Computed values

Formula & Symmetry & System & Functional & Remark & Result \\
\hline
Co (cobalt) & Fm-3m & B–vacancy complex, ferromagnetic, vacancies in equilibrium, under 1 bar each of B2H6 and H2, if no compound forms & r2SCAN on rescaled RPBE geometries & not checked against measurements; this functional tends to overestimate metals' moments & log₁₀ solubility of B (B/host atomic ratio) at 100 °C -11.2; log₁₀ solubility of B (B/host atomic ratio) at 400 °C -3.0 \\
Ru grown pseudomorphically on the clean TaC(100) surface & - & - & rev-vdW-DF2 & the same calculation in r2SCAN+rVV10 missed its lab check on wetting & ΔE per atom for adding monolayer 1 from unstrained bulk metal (< 0 for wetting) 1.05 eV; energy cost per atom of growing monolayer 2 from strain-free bulk metal 0.53 eV; energy cost per atom of growing monolayer 3 from strain-free bulk metal 0.31 eV; surface energy change Δγ at 1 ML, with the film metal referenced to its bulk 1.70 J m-2; Eb(1 ML) = (E_slab + N E_atom − EML/slab)/N 6.11 eV \\